Q: What does HSE06 give for Cr on Ge's site in α-GeTe [R3m]?
A: The minimum Cr–Te interatomic distance in charge state 0 is 2.80 Å, the chromium displacement from the lattice site in the 0 charge state is 0.21 Å, the minimum Cr–Te interatomic distance in charge state -1 is 2.88 Å and the chromium displacement from the lattice site in the -1 charge state is 0.14 Å.

Task: estimate the DD-RSH-CAM result for interstitial Cr in trigonal Te.
Answer: minimum Cr–Te interatomic distance in charge state +2 2.76 Å and minimum Cr–Te interatomic distance in charge state +1 2.80 Å

Task: estimate the r²SCAN+rVV10 result for interstitial Cr in tellurantimony (Sb₂Te₃).
Answer: minimum Cr–Te interatomic distance in charge state +1 2.86 Å